Simulation summary

ωB97M-V//r2SCAN+rVV10 predicts that the etch step (*O)SiF3 + HF(g) + H2O(g) → *OH + H2O(g) + SiF4(g) (HF breaking the last Si-O back bond, with H2O as the proton's relay; once the site has reacted with 2 HF) on amorphous SiO₂ surface with an OH density of 4.1 nm⁻² (Si site, starting bonds (Å): F 1.57, F 1.57, F 1.57, O 1.59, cell 1.45 nm²) (remark: r2SCAN+rVV10 missed its lab check on barriers; one patch of a glass that a learned potential made; one site of one small amorphous model; the surface is metastable, as it has a lower form) has an activation barrier relative to the adsorbed state of 0.58 eV, an energy of the transition state relative to the isolated reactants of -0.76 eV and a transition-state energy relative to the adsorbed products of 0.22 eV.